{"compound": "SiGe", "space_group": "R3, #146", "method": "GFN1-xTB (tight binding)", "elastic stiffness coefficient c44 [GPa]": 41.85, "Poisson's ratio (Hill)": 0.238, "empirically predicted hardness HV [GPa]": 6.147, "longitudinal sound velocity vl (polycrystalline) [km/s]": 5.460, "transverse acoustic velocity vT in polycrystalline form [km/s]": 3.203, "θD^el [K]": 382.7}
{"compound": "wurtzite ZnO", "experimental value": "shear modulus = 44.2 GPa (zincite, polycrystal, 298 K, 99% dense, ultrasonic interferometry), Young's modulus = 124 GPa (298 K), Poisson's ratio = 0.358 (hexagonal, polycrystal, 293 K), longitudinal speed of sound = 6340 m/s", "method": "PBEsol+D3", "G_Hill [GPa]": 42.40, "VRH Young's modulus [GPa]": 117.4, "relative total energy (P42/mnm phase taken as zero) [meV per atom]": -47.51, "Poisson's ratio (Hill)": 0.384, "longitudinal sound velocity vl (polycrystalline) [km/s]": 6.234}
{"compound": "Ga4SeS3", "system": "two-dimensional crystal, uniaxial strain of -1.6% in the sheet plane, transverse to the shortest primitive vector", "method": "DFT (r2SCAN)", "in-plane strain perpendicular to the loading direction [%]": 0.435}
{"compound": "TaZr2TiO8", "space_group": "C2/m", "method": "DFT-PBEsol", "volume per atom [Å^3/atom]": 12}
{"compound": "TaNb2CN2", "space_group": "C2, #5", "method": "PET-MAD-S 1.6 (machine-learned potential)", "formation energy [eV atom⁻¹]": -1.1}
{"compound": "TaNb2TiN4", "space_group": "R3m, #160", "method": "PET-MAD-S 1.6 (machine-learned potential)", "lowest optical phonon frequency at Γ (imaginary shown as negative) [cm-1]": 98.27}
{"compound": "CaBaHfZrO6", "space_group": "Pm, #6", "system": "+3% [100] uniaxial strain, lateral dimensions fixed", "method": "DFT-PBEsol", "strain energy per atom [meV per atom]": 7.317, "applied uniaxial stress (σ > 0 for tension) [GPa]": 5.716}
{"compound": "VO2", "space_group": "P42/mnm", "system": "on the lattice of NbO2", "method": "DFT-PBE", "remark": "doubtful", "largest local magnetic moment (spin contribution) [μ_B]": 0.909}